Computed values

| Compound | Space group | Case | Method | Remark | Result | experiment |
|---|---|---|---|---|---|---|
| ordered Hf$_{0.5}$Zr$_{0.5}$S$_{2}$ | - | two-dimensional (2D) nanosheet | HSE06@PBE | - | theoretical E$_{gap}$ 2.2 eV | - |
| GeS | - | two-dimensional (2D) nanosheet | PBE | - | theoretical E$_{gap}$ 1.3 eV | - |
| trigonal RuCoNiSi$_{6}$ | P3m1 | - | LDA | doubtful: it includes the strain energy of another functional's geometry | enthalpy of formation -0.5 eV/atom | - |
| monoclinic WMoS$_{2}$Se$_{2}$ | Pm | (001) in-plane biaxial strain of +3%, no out-of-plane cell relaxation | LDA | - | m$_{h}$* (harmonic average over directions) 0.723 m₀ | - |
| 12R-PbI2 | R-3m | - | PBE0 | - | theoretical direct gap E$_{g}$,dir 3.511 eV | PbI2 (P-3m1): band gap 2.3 eV |
| trigonal ordered AlP$_{0.5}$As$_{0.5}$ | P3m1 | +1% strain applied along the [11$\bar{2}$0] axis | HSEsol | - | theoretical direct gap E$_{g}$,dir 2.861 eV | - |
| Nb3Sn | Pm-3m | - | PBEsol | doubtful | avg. Fermi velocity v$_{F}$ 3.010 10⁵ m/s | - |
| rhombohedral BaCdSe$_{2}$ | R$\bar{3}$m | at 6 GPa | PBE0@PBE | - | theoretical direct gap E$_{g}$,dir 2.913 eV | - |